bare monoclinic-phase HfO<sub>2</sub> (001) substrate, F atom (in C5HF6O2; bonded to C, and to Hf of the surface) of reacted hexafluoroacetylacetone (enol) (split into C5HF6O2 (on Hf and O) and H (on O)), surface coverage 0.95 nm⁻²
functional: r2SCAN on r2SCAN+rVV10 geometries
remark: the surface is metastable, as it has a lower form; other products may be lower
Q<sub>Bader</sub> of F (ground state): -0.68 e
net Bader charge of the core-ionized fluorine atom, core-hole charge included: 0.02 e
Bader electrons gained by the adsorbate upon core-hole creation (overestimates the charge transfer): 0.14